We ran HSE06 + one-dimensional multiphonon theory on Mn at the Ga position in α-GaN (overall spin moment 4 μB when the defect charge is 0, 5 μB when it is -1) (remark: from an extrapolated curve; other routes probably dominate; such values missed their lab check badly, and real capture can be far faster) and found that its direct multiphonon capture cross-section at 300 K (hole capture at charge -1) is 5.1e-19 cm², its direct multiphonon capture cross-section at 150 K (hole capture at charge -1) is 4.7e-19 cm², its direct multiphonon capture cross-section at 450 K (hole capture at charge -1) is 9.4e-19 cm², its direct multiphonon capture coefficient at 300 K (hole capture at charge -1) is 5.1e-12 cm³/s and its activation energy of the capture cross-section near 300 K (hole capture at charge -1) is 0.03 eV.
We ran r²SCAN on an O atom (bonded to 3 In and 1 Zn at 2.03 to 2.31 Å) in amorphous 4:2:3 indium-gallium-zinc oxide (quenched sample no. 2, free of defects) (remark: such values missed their lab check; a learned potential made the glass) and found that its quadrupole coupling C_Q of ¹⁷O is -2.40 MHz and its field-gradient asymmetry η is 0.64.
We ran r²SCAN+rVV10 on Al/F co-substituted tetragonal Hf0.5Zr0.5O2 of space group P42/nmc, with Al on 3.12% of cation sites and F on 1.56% of anion sites (no applied stress, one SQS realization with cell contents Zr16Hf15AlO63F) and found that its mean Bader charge of Al is 2.60 e, its mean Bader charge of Hf is 2.74 e, its mean Bader charge of Zr is 2.70 e, its mean Bader charge of O is -1.36 e and its mean Bader charge of F is -0.88 e.
When the reaction O(surface) + Cl2(g) → 2 Cl(surface) + 1/2 O2(g) on rearranged form of bare β-Ga2O3(010), after replacing 7.3 O per nm² by 2 Cl each (1.37 nm² cell) is calculated with r²SCAN+rVV10 (remark: not checked against measurements; a rebuilt layer, which a real surface needn't reach), the mean reaction energy (from zero up to this coverage) is -0.98 eV.
When the gas-phase reaction CH2CCHC(CH2)OH → CH2CCCCH2 + H2O is calculated with rev-vdW-DF2//PBE0-D3(BJ) (remark: not checked against measurements), the reaction enthalpy at 298 K is 120.3 kJ/mol.
When aqueous-phase Si–N bond breaking by NH3 in silicon nitride modeled by the Si(NHSiH3)2F-NHSiH3 cluster (3 additional explicit water molecules, 1 M etchant, associative mechanism) is calculated with PBE0-D3(BJ)/SMD//B3LYP-D4 (remark: this method missed its lab check; the change with temperature is unreliable; ωB97M-V's Si-N barriers are far below those from measured etch rates), the log10 of the Eyring rate per bond in s⁻¹ (80 °C, 1 mol/L of etchant) is -1.2.
We ran collision theory for hard spheres 5 Å across on the gas-phase oxidative addition Rh(acac)(CO) + HCl → RhH(acac)Cl(CO) (acac: acetylacetonate) (remark: not checked against measurements; no saddle was found, and the real rate may be far lower; one step's saddle wasn't found in DFT; may be far slower at low pressure) and found that its log10 of an upper bound on the rate constant in cm³ molecule⁻¹ s⁻¹ (100 °C, high-pressure limit) is -9.4, its log10 of an upper bound on the rate constant in cm³ molecule⁻¹ s⁻¹ (200 °C, high-pressure limit) is -9.4, its log10 of an upper bound on the rate constant in cm³ molecule⁻¹ s⁻¹ (300 °C, high-pressure limit) is -9.3 and its log10 of an upper bound on the rate constant in cm³ molecule⁻¹ s⁻¹ (400 °C, high-pressure limit) is -9.3.
We ran GGA-PBEsol on wurtzite AlN co-doped with Zn (25% of cation sites) and Si (25% of cation sites) (no applied stress, one SQS realization with cell contents Al24Zn12Si12N48) (remark: the same calculation in r2SCAN+rVV10 missed its lab check) and found that its electromechanical coupling kt² is 3.6 %.
We ran r²SCAN on Bi on a lattice site in c-Si (lowest-energy structure taken separately for each charge) (remark: one charge would lose its carrier to a band) and found that its transition level above valence band (+1/0) is 0.78 eV, its pressure coefficient of the transition level's height above the valence band (+1/0) is -13 meV/GPa and its pressure coefficient of the transition level's depth below the conduction band (+1/0) is -5 meV/GPa. As measured, Si (diamond, Fd-3m) has a defect level below the conduction band of 0.069 eV (for Bi, 300 K, donor).
We ran HSE on the B-B pair (B_Si–B_Si) in β-Si3N4 (lowest-energy structure taken separately for each charge) (remark: the pair may not be bound; not checked against measurements) and found that its relaxation volume (charge -2, Fermi level at the valence band top) is -13.7 Å³, its relaxation volume (charge -2, Fermi level at the conduction band bottom) is -18.1 Å³, its slope of the formation energy with tensile biaxial strain in the (001) plane (charge -2, Fermi level at the valence band top) is 355 meV/%, its slope of the formation energy with tensile strain under uniaxial stress along [100] (charge -2, Fermi level at the valence band top, minimum over orientations) is 96 meV/% and its slope of the formation energy with tensile strain under uniaxial stress along [100] (charge -2, Fermi level at the valence band top, maximum over orientations) is 111 meV/%.
When an interlayer of fluorine (3.5 atoms/nm²) sandwiched between two (111) surfaces of L1_2-ordered Al3Sc (stack given from the bottom upwards, close-packed rows parallel, two leads in alignment) is calculated with RPBE (remark: the same calculation in r2SCAN missed its lab check; an idealized interface; the parted faces rebuild), the work of separation (at the weakest cut) is 1.37 J/m².
When the reaction RuO3(OH)* + H2 → RuHO3* + H2O on hydroxylated monoclinic ZrO2(-111), with 4.5 bridging OH per nm², carrying the product of O-H* + RuO4 → O-RuO3(OH)* (1.33 nm² cell, gas at 10 Pa) is calculated with transition-state theory on optB88-vdW//r²SCAN+rVV10 (remark: not checked against measurements; with estimated vibrations), the log10 of the net rate per site in s⁻¹, ignoring competing reactions (150 °C) is -9.6, the log10 of the net rate per site in s⁻¹, ignoring competing reactions (250 °C) is -7.3, the log10 of the net rate per site in s⁻¹, ignoring competing reactions (350 °C) is -5.6 and the log10 of the net rate per site in s⁻¹, ignoring competing reactions (450 °C) is -4.5.
When the reaction CH2C* → CHC* + H* on Co(0001) is calculated with harmonic transition-state theory on optB88-vdW//rev-vdW-DF2 (remark: the same calculation in rev-vdW-DF2 missed its lab check on barriers), the log10 of the forward rate constant in s⁻¹ (200 °C) is 5.9, the log10 of the forward rate constant in s⁻¹ (300 °C) is 7.1, the log10 of the forward rate constant in s⁻¹ (400 °C) is 8.0 and the log10 of the backward rate constant in s⁻¹ (300 °C, per site at unit coverages) is 5.5.
We ran RPBE//rev-vdW-DF2 on the loss of one H atom from adsorbed Ti(NH2)Br to the N/Ti-terminated TiN(100) surface, leaving Ti(NH)Br* and H* (remark: this method puts whole depositions too far uphill) and found that its reaction energy (each species adsorbed separately) is 0.59 eV.
When Hf-alloyed SrTiO3 perovskite with 3 Hf on the Ti sublattice per 8 formula units (one SQS supercell relaxed to zero stress, P1 symmetry, pseudocubic a ≤ b ≤ c) is calculated with DFT-LDA (remark: the same calculation in r2SCAN+rVV10 missed its lab check; the cell is polar, so this may be a frozen ferroelectric's response; omits the quantum motion that keeps real SrTiO3 non-polar), the soft-mode frequency along a is 82 cm-1, the soft-mode frequency along b is 81 cm-1, the soft-mode frequency along c is 182 cm-1, the soft-mode share of the ionic permittivity along a is 0.20, the soft-mode share of the ionic permittivity along b is 0.15 and the soft-mode share of the ionic permittivity along c is 0.18.
When B2 PdAl is calculated with LAK (remark: not checked against measurements), the ballistic conductance per area (across the (001) plane) is 0.906 ×10¹⁵ S/m², the ballistic conductance per area (across the (110) plane) is 0.921 ×10¹⁵ S/m², the ballistic conductance per area (across the (111) plane) is 0.952 ×10¹⁵ S/m² and the ballistic conductance per area (mean over all planes) is 0.924 ×10¹⁵ S/m².